Calculated properties

We ran r2SCAN+rVV10 on RbPbVS4 (P2_1/m, No. 11) and found that its n-type DOS effective mass is 4.1 m_e, its conduction band effective density of states Nc at room temperature is 2.1e+20 cm⁻³, its E_CB2 − E_CB1 is 0.02 eV, its effective mass (holes) is 1.6 m_e, its mh* (DOS) is 3.4 m_e and its NV (300 K) is 1.6e+20 cm⁻³.

We ran DFT (r2SCAN) on Ca2LaPaN4 (P2/m, No. 10) and found that its n-type DOS effective mass is 0.70 m_e, its conduction band effective density of states Nc at room temperature is 1.5e+19 cm⁻³, its E_CB2 − E_CB1 is 0.22 eV, its effective mass (holes) is 3.2 m_e, its mh* (DOS) is 7.9 m_e and its NV (300 K) is 5.5e+20 cm⁻³.

When Li2PtH6 (Fm-3m, No. 225) is calculated with DFT (r2SCAN), the n-type DOS effective mass is 0.85 m_e, the conduction band effective density of states Nc at room temperature is 2e+19 cm⁻³, the E_CB2 − E_CB1 is 4.78 eV, the effective mass (holes) is 0.69 m_e, the mh* (DOS) is 4.7 m_e and the NV (300 K) is 2.5e+20 cm⁻³.

We ran DFT (r2SCAN) on BaSnO3 (P2_1/c, No. 14) and found that its n-type DOS effective mass is 0.40 m_e, its conduction band effective density of states Nc at room temperature is 6.5e+18 cm⁻³, its E_CB2 − E_CB1 is 2.18 eV, its effective mass (holes) is 4.8 m_e, its mh* (DOS) is 5.8 m_e and its NV (300 K) is 3.5e+20 cm⁻³.

When RbSnSe2S (P-1, No. 2) is calculated with r2SCAN+rVV10, the n-type DOS effective mass is 0.67 m_e, the conduction band effective density of states Nc at room temperature is 1.4e+19 cm⁻³, the E_CB2 − E_CB1 is 0.90 eV, the effective mass (holes) is 1.4 m_e, the mh* (DOS) is 1.9 m_e and the NV (300 K) is 6.4e+19 cm⁻³.

When C8H8N2Br2 (C2/m) is calculated with r2SCAN+rVV10, the n-type DOS effective mass is 4.0 m_e, the conduction band effective density of states Nc at room temperature is 2e+20 cm⁻³, the E_CB2 − E_CB1 is 0.25 eV, the effective mass (holes) is 8.8 m_e, the mh* (DOS) is 13 m_e and the NV (300 K) is 1.1e+21 cm⁻³.

When Cd3O2S (Cc) is calculated with DFT (r2SCAN), the n-type DOS effective mass is 0.094 m_e, the conduction band effective density of states Nc at room temperature is 7.2e+17 cm⁻³, the E_CB2 − E_CB1 is 3.18 eV, the effective mass (holes) is 1.1 m_e, the mh* (DOS) is 1.6 m_e and the NV (300 K) is 4.9e+19 cm⁻³.

When TlRuV2O8 (C2/m, No. 12) is calculated with DFT (r2SCAN), the n-type DOS effective mass is 3.9 m_e, the conduction band effective density of states Nc at room temperature is 2e+20 cm⁻³, the spacing of the two lowest conduction bands in the spin channel of the CBM is 0.21 eV, the effective mass (holes) is 3.4 m_e, the mh* (DOS) is 5.8 m_e and the NV (300 K) is 3.5e+20 cm⁻³.